Relaxed structures from a DFT study of Mn substituting for Si at the coincidence interface of C54 TiSi2(001) with Ru(0001)

They can include metastable forms and reference structures, such as a clean host or a free molecule. Learned potentials proposed many of the starting structures, and made any amorphous part.

A periodic cell (MnRu48Si55Ti28, net moment 2.7 μB), relaxed in r2SCAN with the first 24 atoms held:
132
Lattice="9.5153 0 0 4.7153 8.2648 0 -1.969 -2.0813 23.2306" pbc="T T T"
Ru 2.445 -1.379 18.909
Ru 7.202 -1.379 18.909
Ru 4.803 2.753 18.909
Ru 9.56 2.753 18.909
Ru 0.071 0.02 18.952
Ru 4.828 0.02 18.952
Ru 2.451 1.391 18.99
Ru 7.209 1.391 18.99
Ru 2.429 4.152 18.952
Ru 7.186 4.152 18.952
Ru 4.808 5.523 18.99
Ru 9.566 5.523 18.99
Si -0.658 -1.303 20.881
Si 4.1 -1.303 20.881
Si 1.756 -0.006 20.886
Si 6.514 -0.006 20.886
Si 1.7 2.829 20.881
Si 6.458 2.829 20.881
Si 4.114 4.127 20.886
Si 8.872 4.127 20.886
Ti 4.128 1.396 21.057
Ti 8.885 1.396 21.057
Ti 6.485 5.529 21.057
Ti 11.243 5.529 21.057
Si 0.196 0.085 2.023
Si 4.952 0.085 2.026
Ti 2.612 1.48 2.038
Ti 7.368 1.48 2.032
Si 5.026 2.874 2.032
Si 9.781 2.875 2.031
Si 2.552 4.219 2.025
Si 7.31 4.218 2.025
Ti 4.969 5.611 2.033
Ti 9.725 5.612 2.036
Si 7.381 7.008 2.033
Si 12.137 7.008 2.029
Si 3.833 0.796 4.171
Si 8.59 0.803 4.155
Si 1.384 2.142 4.163
Si 6.142 2.139 4.162
Ti 3.785 3.53 4.157
Ti 8.541 3.539 4.162
Si 6.188 4.933 4.162
Si 10.945 4.931 4.16
Si 3.741 6.271 4.153
Si 8.499 6.279 4.166
Ti 6.14 7.668 4.161
Ti 10.901 7.672 4.16
Si 1.474 0.806 6.294
Si 6.234 0.802 6.305
Si 3.77 2.132 6.304
Si 8.529 2.131 6.29
Ti 6.177 3.534 6.289
Ti 10.935 3.537 6.289
Si 3.84 4.933 6.268
Si 8.581 4.944 6.293
Si 6.13 6.266 6.301
Si 10.893 6.274 6.284
Ti 8.543 7.667 6.307
Ti 13.296 7.669 6.269
Si 2.583 0.04 8.419
Si 7.383 0.028 8.408
Ti 9.756 1.465 8.443
Si 2.632 2.876 8.441
Si 7.389 2.866 8.42
Si 4.942 4.169 8.42
Si 9.695 4.167 8.408
Ti 12.124 5.554 8.385
Si 4.965 7.011 8.433
Ti 4.982 1.455 8.465
Ti 7.353 5.599 8.456
Si 9.8 6.986 8.461
Ti 2.487 1.45 10.517
Ti 7.253 1.478 10.511
Ti 9.539 5.548 10.52
Ti 4.853 5.592 10.525
Mn 11.875 6.983 10.559
Si 0.003 0.049 10.66
Si 4.918 0.07 10.712
Si 4.891 2.779 10.678
Si 9.656 2.759 10.668
Si 7.19 4.213 10.665
Si 2.455 4.319 10.677
Si 7.243 6.918 10.669
Ru 1.637 0.01 12.54
Ru 1.643 2.779 12.586
Ru 6.398 2.771 12.622
Ru 8.762 4.14 12.561
Ru 4.012 4.153 12.567
Ru 3.971 6.909 12.64
Ru 8.758 6.908 12.602
Ru 6.411 0.028 12.676
Ru 4.011 1.393 12.652
Ru 8.759 1.38 12.656
Ru 6.368 5.52 12.655
Ru 11.137 5.554 12.662
Ru 0.069 0.015 14.746
Ru 2.424 1.392 14.713
Ru 4.799 2.769 14.747
Ru 9.57 2.765 14.743
Ru 2.423 4.153 14.745
Ru 4.788 5.521 14.729
Ru 9.543 5.52 14.722
Ru 7.165 6.905 14.74
Ru 4.815 0.022 14.761
Ru 7.199 1.406 14.75
Ru 7.184 4.154 14.751
Ru 11.922 6.894 14.765
Ru -0.715 -1.367 16.818
Ru 4.037 -1.37 16.814
Ru 1.661 0.015 16.811
Ru 6.415 0.015 16.819
Ru 4.009 1.388 16.84
Ru 8.78 1.385 16.838
Ru 1.642 2.763 16.812
Ru 6.394 2.772 16.817
Ru 4.015 4.144 16.81
Ru 8.775 4.143 16.811
Ru 6.376 5.52 16.838
Ru 11.13 5.513 16.841
Si 0.578 -1.981 23.146
Si 5.334 -1.982 23.143
Ti 3 -0.596 23.101
Ti 7.757 -0.596 23.1
Si 0.664 0.783 23.132
Si 5.422 0.784 23.13
Si 2.934 2.15 23.143
Si 7.692 2.151 23.145
Ti 5.358 3.536 23.101
Ti 10.115 3.536 23.1
Si 3.022 4.916 23.129
Si 7.78 4.916 23.131

A periodic cell (MnRu48Si55Ti28, net moment 2.7 μB), relaxed in r2SCAN with the first 24 atoms held:
132
Lattice="9.5153 0 0 4.7153 8.2648 0 -1.969 -2.0813 23.2306" pbc="T T T"
Ru 2.445 -1.379 18.909
Ru 7.202 -1.379 18.909
Ru 4.803 2.753 18.909
Ru 9.56 2.753 18.909
Ru 0.071 0.02 18.952
Ru 4.828 0.02 18.952
Ru 2.451 1.391 18.99
Ru 7.209 1.391 18.99
Ru 2.429 4.152 18.952
Ru 7.186 4.152 18.952
Ru 4.808 5.523 18.99
Ru 9.566 5.523 18.99
Si -0.658 -1.303 20.881
Si 4.1 -1.303 20.881
Si 1.756 -0.006 20.886
Si 6.514 -0.006 20.886
Si 1.7 2.829 20.881
Si 6.458 2.829 20.881
Si 4.114 4.127 20.886
Si 8.872 4.127 20.886
Ti 4.128 1.396 21.057
Ti 8.885 1.396 21.057
Ti 6.485 5.529 21.057
Ti 11.243 5.529 21.057
Si 0.18 0.097 2.023
Si 4.939 0.096 2.026
Ti 2.595 1.488 2.037
Ti 7.354 1.49 2.03
Si 5.007 2.886 2.029
Si 9.768 2.886 2.03
Si 2.539 4.229 2.027
Si 7.296 4.229 2.021
Ti 4.952 5.623 2.031
Ti 9.712 5.621 2.034
Si 7.367 7.017 2.029
Si 12.125 7.019 2.031
Si 3.816 0.816 4.165
Si 8.574 0.819 4.157
Si 1.369 2.164 4.166
Si 6.128 2.157 4.152
Ti 3.773 3.555 4.162
Ti 8.528 3.552 4.155
Si 10.931 4.95 4.166
Si 6.174 4.955 4.15
Si 3.728 6.291 4.161
Si 8.487 6.293 4.159
Ti 6.129 7.692 4.154
Ti 10.886 7.685 4.162
Si 1.449 0.83 6.291
Si 6.196 0.83 6.286
Si 3.745 2.152 6.303
Si 8.498 2.157 6.297
Ti 6.146 3.556 6.262
Ti 10.912 3.559 6.297
Si 8.56 4.947 6.276
Si 3.806 4.958 6.298
Si 6.091 6.29 6.275
Si 10.865 6.283 6.302
Ti 8.506 7.684 6.292
Ti 13.265 7.693 6.283
Si 2.568 0.069 8.427
Si 7.33 0.081 8.399
Ti 9.739 1.481 8.446
Si 2.626 2.909 8.429
Si 7.366 2.923 8.408
Si 5.001 4.21 8.434
Si 9.67 4.203 8.436
Ti 7.347 5.658 8.389
Si 4.981 7.042 8.419
Si 9.734 7.04 8.434
Ti 4.97 1.483 8.455
Ti 12.095 5.617 8.457
Ti 2.503 1.494 10.52
Ti 7.273 1.456 10.5
Ti 4.82 5.632 10.519
Ti 9.641 5.622 10.526
Mn 7.198 4.194 10.579
Si 0.121 0.124 10.66
Si 4.863 0.113 10.673
Si 4.966 2.822 10.692
Si 9.584 2.843 10.675
Si 2.462 4.247 10.67
Si 7.253 6.835 10.688
Si 12.008 6.946 10.665
Ru 1.663 0 12.543
Ru 6.419 0.011 12.575
Ru 8.77 1.391 12.648
Ru 1.642 2.771 12.588
Ru 4.019 4.141 12.563
Ru 8.766 4.141 12.644
Ru 4.001 6.901 12.605
Ru 8.767 6.89 12.616
Ru 4.021 1.381 12.65
Ru 6.416 2.76 12.663
Ru 6.395 5.499 12.675
Ru 11.136 5.516 12.665
Ru 0.078 0.016 14.746
Ru 2.434 1.381 14.714
Ru 7.203 1.375 14.739
Ru 4.808 2.758 14.749
Ru 9.573 2.758 14.748
Ru 2.436 4.14 14.749
Ru 4.792 5.517 14.722
Ru 9.556 5.524 14.741
Ru 7.167 6.895 14.747
Ru 11.929 6.892 14.75
Ru 4.827 0.016 14.75
Ru 7.187 4.146 14.769
Ru -0.713 -1.37 16.812
Ru 4.041 -1.369 16.812
Ru 1.663 0.012 16.812
Ru 6.418 0.006 16.814
Ru 4.014 1.382 16.84
Ru 8.782 1.38 16.84
Ru 1.647 2.758 16.813
Ru 6.398 2.756 16.817
Ru 4.021 4.141 16.813
Ru 8.781 4.14 16.819
Ru 6.376 5.518 16.84
Ru 11.139 5.512 16.84
Si 0.575 -1.973 23.142
Si 5.332 -1.975 23.142
Ti 2.998 -0.588 23.1
Ti 7.754 -0.588 23.1
Si 0.662 0.792 23.133
Si 5.42 0.792 23.13
Si 2.931 2.159 23.14
Si 7.689 2.159 23.142
Ti 5.355 3.544 23.099
Ti 10.112 3.544 23.1
Si 3.02 4.924 23.13
Si 7.777 4.924 23.132

A periodic cell (MnRu48Si55Ti28, net moment 3.2 μB), relaxed in r2SCAN with the first 24 atoms held:
132
Lattice="9.5153 0 0 4.7153 8.2648 0 -1.969 -2.0813 23.2306" pbc="T T T"
Ru 2.445 -1.379 18.909
Ru 7.202 -1.379 18.909
Ru 4.803 2.753 18.909
Ru 9.56 2.753 18.909
Ru 0.071 0.02 18.952
Ru 4.828 0.02 18.952
Ru 2.451 1.391 18.99
Ru 7.209 1.391 18.99
Ru 2.429 4.152 18.952
Ru 7.186 4.152 18.952
Ru 4.808 5.523 18.99
Ru 9.566 5.523 18.99
Si -0.658 -1.303 20.881
Si 4.1 -1.303 20.881
Si 1.756 -0.006 20.886
Si 6.514 -0.006 20.886
Si 1.7 2.829 20.881
Si 6.458 2.829 20.881
Si 4.114 4.127 20.886
Si 8.872 4.127 20.886
Ti 4.128 1.396 21.057
Ti 8.885 1.396 21.057
Ti 6.485 5.529 21.057
Ti 11.243 5.529 21.057
Si 0.191 0.096 2.017
Si 4.951 0.095 2.028
Ti 2.607 1.489 2.035
Ti 7.362 1.492 2.032
Si 5.022 2.888 2.034
Si 9.782 2.884 2.032
Si 2.552 4.227 2.027
Si 7.306 4.229 2.026
Ti 4.968 5.621 2.03
Ti 9.725 5.62 2.035
Si 7.381 7.017 2.024
Si 12.134 7.018 2.028
Si 8.591 0.826 4.149
Si 3.747 6.287 4.146
Ti 6.143 7.686 4.145
Si 3.828 0.821 4.167
Si 1.386 2.153 4.169
Si 6.138 2.155 4.165
Ti 3.783 3.555 4.169
Ti 8.541 3.554 4.156
Si 10.943 4.943 4.167
Si 6.189 4.959 4.169
Si 8.497 6.294 4.157
Ti 10.905 7.685 4.166
Ti 13.267 7.69 6.243
Si 1.419 0.77 6.31
Si 6.231 0.82 6.309
Si 8.508 2.15 6.294
Si 3.765 2.152 6.303
Ti 6.161 3.55 6.289
Ti 10.921 3.548 6.295
Si 3.818 4.983 6.302
Si 8.563 4.956 6.277
Si 6.103 6.307 6.306
Si 10.875 6.279 6.303
Ti 8.538 7.691 6.282
Si 7.438 0.018 8.441
Si 2.596 0.067 8.391
Si 2.646 2.902 8.432
Si 7.37 2.892 8.43
Si 9.685 4.201 8.412
Si 4.949 4.302 8.403
Ti 7.381 5.589 8.447
Si 9.749 7.04 8.426
Ti 4.988 1.484 8.456
Ti 9.743 1.536 8.461
Ti 12.07 5.592 8.466
Mn 5.069 7.084 8.508
Ti 2.471 1.457 10.497
Ti 7.24 1.472 10.514
Ti 9.584 5.619 10.504
Ti 4.819 5.562 10.605
Si 0.106 0.09 10.709
Si 4.847 0.103 10.672
Si 4.879 2.776 10.677
Si 9.641 2.787 10.694
Si 2.426 4.22 10.681
Si 7.216 4.231 10.676
Si 7.182 6.916 10.658
Si 12.005 6.915 10.679
Ru 1.663 0.022 12.593
Ru 6.412 0.012 12.566
Ru 1.651 2.761 12.613
Ru 6.399 2.761 12.607
Ru 4.002 4.132 12.581
Ru 8.77 4.152 12.572
Ru 3.993 6.902 12.63
Ru 8.75 6.894 12.603
Ru 4.003 1.385 12.651
Ru 8.76 1.379 12.651
Ru 6.378 5.522 12.659
Ru 11.117 5.516 12.661
Ru 2.436 1.392 14.739
Ru 7.186 1.385 14.725
Ru 4.81 2.759 14.749
Ru 9.564 2.761 14.748
Ru 4.79 5.517 14.732
Ru 9.543 5.522 14.728
Ru 0.071 0.019 14.757
Ru 4.825 0.014 14.751
Ru 2.421 4.148 14.757
Ru 7.186 4.141 14.753
Ru 7.166 6.896 14.751
Ru 11.917 6.894 14.754
Ru -0.719 -1.37 16.815
Ru 4.041 -1.371 16.815
Ru 1.661 0.01 16.816
Ru 6.416 0.01 16.814
Ru 4.019 1.383 16.84
Ru 8.773 1.383 16.838
Ru 1.64 2.761 16.816
Ru 6.399 2.76 16.816
Ru 4.016 4.139 16.814
Ru 8.776 4.142 16.812
Ru 6.376 5.514 16.839
Ru 11.13 5.514 16.843
Si 0.58 -1.973 23.142
Si 5.337 -1.974 23.142
Ti 3.001 -0.588 23.102
Ti 7.759 -0.588 23.099
Si 0.666 0.791 23.131
Si 5.424 0.793 23.13
Si 2.935 2.157 23.142
Si 7.693 2.157 23.145
Ti 5.359 3.543 23.098
Ti 10.117 3.544 23.1
Si 3.023 4.924 23.128
Si 7.781 4.924 23.131

A periodic cell (MnRu48Si55Ti28, net moment 3.2 μB), relaxed in r2SCAN with the first 24 atoms held:
132
Lattice="9.5153 0 0 4.7153 8.2648 0 -1.969 -2.0813 23.2306" pbc="T T T"
Ru 2.445 -1.379 18.909
Ru 7.202 -1.379 18.909
Ru 4.803 2.753 18.909
Ru 9.56 2.753 18.909
Ru 0.071 0.02 18.952
Ru 4.828 0.02 18.952
Ru 2.451 1.391 18.99
Ru 7.209 1.391 18.99
Ru 2.429 4.152 18.952
Ru 7.186 4.152 18.952
Ru 4.808 5.523 18.99
Ru 9.566 5.523 18.99
Si -0.658 -1.303 20.881
Si 4.1 -1.303 20.881
Si 1.756 -0.006 20.886
Si 6.514 -0.006 20.886
Si 1.7 2.829 20.881
Si 6.458 2.829 20.881
Si 4.114 4.127 20.886
Si 8.872 4.127 20.886
Ti 4.128 1.396 21.057
Ti 8.885 1.396 21.057
Ti 6.485 5.529 21.057
Ti 11.243 5.529 21.057
Si 0.184 0.083 2.019
Si 4.939 0.082 2.022
Ti 2.597 1.477 2.037
Ti 7.352 1.478 2.029
Si 5.015 2.87 2.034
Si 9.766 2.873 2.032
Si 2.537 4.216 2.026
Si 7.299 4.212 2.028
Ti 4.959 5.606 2.029
Ti 9.714 5.609 2.036
Si 7.37 7.005 2.032
Si 12.129 7.004 2.024
Si 8.569 0.804 4.141
Si 3.726 6.257 4.142
Si 3.817 0.793 4.163
Si 1.372 2.145 4.164
Si 6.127 2.124 4.175
Ti 3.77 3.529 4.157
Ti 8.529 3.533 4.17
Si 6.175 4.927 4.161
Si 10.929 4.934 4.17
Si 8.488 6.271 4.168
Ti 6.123 7.664 4.16
Ti 10.886 7.665 4.152
Ti 13.298 7.658 6.223
Si 1.459 0.806 6.287
Si 6.232 0.776 6.32
Si 3.767 2.128 6.292
Si 8.509 2.102 6.309
Ti 6.165 3.538 6.291
Ti 10.917 3.538 6.293
Si 3.816 4.935 6.285
Si 8.563 4.941 6.296
Si 6.103 6.263 6.301
Si 10.904 6.309 6.32
Ti 8.511 7.662 6.29
Si 2.569 0.031 8.413
Si 7.368 2.771 8.424
Si 2.631 2.874 8.424
Si 4.939 4.177 8.417
Si 9.667 4.176 8.412
Si 4.918 7.039 8.412
Si 9.785 7.042 8.424
Mn 7.378 -0.001 8.499
Ti 4.952 1.475 8.461
Ti 9.784 1.485 8.454
Ti 12.094 5.535 8.462
Ti 7.33 5.592 8.456
Ti 2.48 1.448 10.502
Ti 4.859 5.602 10.508
Ti 9.61 5.591 10.504
Ti 7.233 1.485 10.616
Si 0.061 0.107 10.659
Si 4.877 0.109 10.676
Si 4.87 2.796 10.683
Si 9.651 2.786 10.679
Si 2.473 4.23 10.688
Si 7.219 4.239 10.667
Si 7.255 6.913 10.676
Si 12.018 6.934 10.705
Ru 1.65 0.02 12.565
Ru 6.407 0.019 12.615
Ru 1.648 2.762 12.604
Ru 6.391 2.783 12.625
Ru 4.024 4.151 12.583
Ru 8.77 4.15 12.562
Ru 11.123 5.532 12.637
Ru 4.01 6.896 12.618
Ru 8.768 6.902 12.596
Ru 4.005 1.389 12.66
Ru 8.782 1.383 12.671
Ru 6.367 5.519 12.651
Ru 2.431 1.386 14.727
Ru 7.193 1.393 14.737
Ru 2.427 4.154 14.748
Ru 4.795 5.518 14.733
Ru 9.548 5.521 14.722
Ru 7.169 6.898 14.745
Ru 0.074 0.014 14.756
Ru 4.823 0.016 14.758
Ru 4.803 2.764 14.756
Ru 9.571 2.772 14.75
Ru 7.192 4.154 14.753
Ru 11.927 6.893 14.752
Ru -0.715 -1.371 16.817
Ru 4.042 -1.371 16.814
Ru 1.663 0.012 16.815
Ru 6.417 0.009 16.816
Ru 4.016 1.384 16.842
Ru 8.779 1.385 16.839
Ru 1.643 2.764 16.813
Ru 6.398 2.767 16.815
Ru 4.018 4.145 16.815
Ru 8.778 4.146 16.815
Ru 6.377 5.517 16.84
Ru 11.131 5.516 16.838
Si 0.573 -1.984 23.144
Si 5.33 -1.985 23.14
Ti 2.995 -0.598 23.099
Ti 7.752 -0.599 23.099
Si 0.66 0.782 23.133
Si 5.418 0.782 23.13
Si 2.928 2.145 23.142
Si 7.688 2.148 23.144
Ti 5.352 3.533 23.102
Ti 10.11 3.533 23.098
Si 3.016 4.913 23.129
Si 7.775 4.913 23.131

A slab (MnRu48Si55Ti28, net moment 2.5 μB), relaxed in r2SCAN with the first 24 atoms held:
132
Lattice="9.5153 0 0 4.7153 8.2648 0 0 0 34.15" pbc="T T F"
Ru 4.803 2.753 12.722
Ru 9.56 2.753 12.722
Ru 7.16 6.886 12.722
Ru 11.917 6.886 12.722
Ru 0.071 0.02 12.765
Ru 4.828 0.02 12.765
Ru 2.451 1.391 12.802
Ru 7.209 1.391 12.802
Ru 2.429 4.152 12.765
Ru 7.186 4.152 12.765
Ru 4.808 5.523 12.802
Ru 9.566 5.523 12.802
Si 1.7 2.829 14.694
Si 6.458 2.829 14.694
Si 4.114 4.127 14.698
Si 8.872 4.127 14.698
Si 4.057 6.962 14.694
Si 8.815 6.962 14.694
Si 6.471 8.259 14.698
Si 11.229 8.259 14.698
Ti 4.128 1.396 14.869
Ti 8.885 1.396 14.869
Ti 6.485 5.529 14.869
Ti 11.243 5.529 14.869
Ru 1.663 0.003 6.504
Ru 6.421 0.004 6.504
Ru 4.032 1.383 6.506
Ru 8.79 1.383 6.506
Ru 1.649 2.764 6.504
Ru 6.407 2.764 6.504
Ru 4.021 4.136 6.504
Ru 8.778 4.136 6.504
Ru 6.39 5.515 6.506
Ru 11.147 5.515 6.506
Ru 4.007 6.897 6.504
Ru 8.765 6.897 6.504
Ru 0.073 0.011 8.525
Ru 4.83 0.011 8.525
Ru 2.445 1.387 8.524
Ru 7.203 1.387 8.524
Ru 4.816 2.761 8.522
Ru 9.574 2.761 8.522
Ru 2.431 4.144 8.525
Ru 7.188 4.144 8.525
Ru 4.803 5.519 8.524
Ru 9.561 5.519 8.524
Ru 7.174 6.893 8.522
Ru 11.931 6.893 8.522
Ru 1.664 0.004 10.619
Ru 6.421 0.004 10.619
Ru 4.026 1.385 10.639
Ru 8.784 1.385 10.639
Ru 1.638 2.765 10.619
Ru 6.396 2.765 10.619
Ru 4.021 4.136 10.619
Ru 8.779 4.136 10.619
Ru 6.384 5.517 10.639
Ru 11.142 5.517 10.639
Ru 3.996 6.897 10.62
Ru 8.754 6.897 10.62
Si 0.666 0.799 16.947
Si 5.424 0.797 16.947
Ti 5.359 3.551 16.915
Ti 10.117 3.551 16.916
Si 3.024 4.931 16.947
Si 7.782 4.93 16.947
Ti 7.716 7.683 16.917
Ti 12.475 7.683 16.915
Si 2.936 2.164 16.959
Si 7.693 2.163 16.958
Si 5.293 6.297 16.958
Si 10.051 6.296 16.96
Si 3.047 0.81 19.081
Si 7.809 0.808 19.081
Si 5.335 2.154 19.072
Si 10.092 2.154 19.076
Ti 2.991 3.547 19.085
Ti 7.75 3.546 19.084
Si 5.403 4.942 19.078
Si 10.163 4.941 19.083
Si 7.694 6.285 19.076
Si 12.45 6.285 19.074
Ti 5.35 7.678 19.085
Ti 10.109 7.679 19.088
Si 4.165 0.084 21.212
Si 8.923 0.074 21.216
Ti 1.808 1.479 21.215
Ti 6.567 1.474 21.208
Si 4.213 2.875 21.209
Si 8.97 2.873 21.214
Si 6.523 4.217 21.207
Si 11.282 4.22 21.217
Ti 4.167 5.615 21.213
Ti 8.924 5.609 21.217
Si 6.573 7.005 21.214
Si 11.331 7.007 21.222
Si 1.801 0.068 23.339
Ti 4.194 1.487 23.334
Ti 8.953 1.471 23.331
Si 6.595 2.876 23.321
Si 4.144 4.216 23.33
Ti 6.547 5.602 23.338
Si 8.945 7.017 23.344
Si 6.541 0.082 23.355
Si 1.821 2.883 23.351
Si 8.914 4.209 23.358
Ti 11.311 5.614 23.351
Si 4.207 7.001 23.374
Si 0.627 0.743 25.448
Si 7.73 2.164 25.443
Ti 5.376 3.541 25.443
Si 5.395 0.871 25.5
Si 2.97 2.152 25.454
Ti 10.123 3.545 25.54
Si 3.02 4.923 25.503
Si 7.752 4.945 25.497
Si 5.345 6.214 25.515
Si 10.085 6.322 25.459
Ti 7.74 7.671 25.511
Ti 12.458 7.667 25.526
Si 7.734 0.937 27.544
Si 3.068 0.904 27.551
Si 10.096 1.921 27.571
Ti 2.812 3.496 27.606
Ti 7.856 3.515 27.6
Si 10.103 5.19 27.592
Si 7.546 6.119 27.638
Si 12.564 6.103 27.649
Ti 5.321 7.639 27.575
Ti 10.106 7.75 27.563
Si 5.316 2.275 27.679
Mn 5.306 4.847 27.815

A slab (MnRu48Si55Ti28, net moment 3.2 μB), relaxed in r2SCAN with the first 24 atoms held:
132
Lattice="9.5153 0 0 4.7153 8.2648 0 0 0 34.15" pbc="T T F"
Ru 4.803 2.753 12.722
Ru 9.56 2.753 12.722
Ru 7.16 6.886 12.722
Ru 11.917 6.886 12.722
Ru 0.071 0.02 12.765
Ru 4.828 0.02 12.765
Ru 2.451 1.391 12.802
Ru 7.209 1.391 12.802
Ru 2.429 4.152 12.765
Ru 7.186 4.152 12.765
Ru 4.808 5.523 12.802
Ru 9.566 5.523 12.802
Si 1.7 2.829 14.694
Si 6.458 2.829 14.694
Si 4.114 4.127 14.698
Si 8.872 4.127 14.698
Si 4.057 6.962 14.694
Si 8.815 6.962 14.694
Si 6.471 8.259 14.698
Si 11.229 8.259 14.698
Ti 4.128 1.396 14.869
Ti 8.885 1.396 14.869
Ti 6.485 5.529 14.869
Ti 11.243 5.529 14.869
Ru 1.663 0.003 6.504
Ru 6.421 0.004 6.504
Ru 4.032 1.383 6.506
Ru 8.79 1.383 6.506
Ru 1.649 2.764 6.504
Ru 6.407 2.764 6.504
Ru 4.021 4.136 6.504
Ru 8.779 4.136 6.504
Ru 6.39 5.515 6.506
Ru 11.147 5.515 6.506
Ru 4.007 6.897 6.504
Ru 8.765 6.897 6.504
Ru 0.073 0.011 8.525
Ru 4.831 0.011 8.525
Ru 2.446 1.387 8.524
Ru 7.203 1.387 8.524
Ru 4.816 2.761 8.523
Ru 9.574 2.761 8.523
Ru 2.431 4.144 8.525
Ru 7.188 4.144 8.525
Ru 4.803 5.519 8.524
Ru 9.561 5.519 8.524
Ru 7.174 6.894 8.523
Ru 11.932 6.893 8.522
Ru 1.664 0.004 10.619
Ru 6.421 0.004 10.619
Ru 4.026 1.385 10.639
Ru 8.784 1.385 10.639
Ru 1.639 2.765 10.62
Ru 6.396 2.765 10.619
Ru 4.021 4.136 10.619
Ru 8.779 4.136 10.619
Ru 6.384 5.517 10.639
Ru 11.142 5.517 10.639
Ru 3.996 6.897 10.62
Ru 8.754 6.897 10.62
Si 0.666 0.799 16.949
Si 5.423 0.798 16.947
Ti 5.358 3.549 16.916
Ti 10.115 3.549 16.917
Si 3.022 4.929 16.946
Si 7.781 4.93 16.947
Ti 7.717 7.683 16.918
Ti 12.473 7.682 16.914
Si 2.934 2.161 16.961
Si 7.692 2.163 16.959
Si 5.293 6.296 16.958
Si 10.051 6.295 16.959
Si 3.05 0.807 19.092
Si 7.802 0.808 19.079
Si 5.333 2.151 19.076
Si 10.09 2.152 19.081
Ti 2.993 3.544 19.086
Ti 7.75 3.545 19.086
Si 5.406 4.939 19.076
Si 10.162 4.941 19.079
Si 7.692 6.284 19.074
Si 12.448 6.287 19.068
Ti 5.347 7.679 19.087
Ti 10.101 7.68 19.085
Si 4.164 0.069 21.24
Si 8.921 0.089 21.215
Ti 1.808 1.478 21.222
Ti 6.565 1.473 21.214
Si 4.214 2.873 21.221
Si 8.966 2.874 21.225
Si 6.522 4.212 21.214
Si 11.277 4.209 21.205
Ti 4.163 5.61 21.2
Ti 8.922 5.611 21.211
Si 6.57 7.002 21.213
Si 11.323 7.011 21.204
Si 1.827 0.068 23.345
Ti 8.947 1.475 23.349
Si 6.608 2.878 23.331
Si 4.121 4.227 23.34
Ti 6.54 5.599 23.335
Ti 11.316 5.609 23.302
Si 4.213 7.004 23.323
Si 6.515 0.049 23.363
Ti 4.202 1.496 23.36
Si 1.826 2.892 23.359
Si 8.954 4.248 23.376
Si 8.963 6.979 23.391
Ti 5.374 3.555 25.443
Si 7.815 4.94 25.442
Ti 12.571 7.742 25.445
Si 0.689 0.791 25.459
Si 5.42 0.79 25.53
Si 7.707 2.144 25.491
Si 2.982 2.216 25.485
Si 2.95 5.043 25.504
Si 5.338 6.245 25.482
Ti 10.139 3.53 25.565
Mn 10.12 6.393 25.584
Ti 7.706 7.725 25.55
Si 2.998 1.047 27.628
Si 10.114 1.939 27.606
Ti 7.833 3.528 27.611
Ti 2.949 3.656 27.62
Si 7.971 6.109 27.553
Ti 5.388 7.605 27.576
Si 7.804 0.765 27.659
Si 5.343 2.275 27.65
Si 5.469 4.833 27.653
Si 10.223 5.135 27.738
Si 12.342 6.476 27.653
Ti 10.044 7.855 27.81
